Simulation summary

Ti2SeS in Pmm2, +2.4% biaxial strain in the (010) plane / LDA / calculated band gap E_g: 0.00 eV